Computed values

Crystal & Symmetry & Method & Work function φ [eV] \\
\hline
hexagonal Nb$_{3}$Se$_{7}$(0001) surface & P6$_{3}$/m, #176 & vdW-DF-cx & 5.44 \\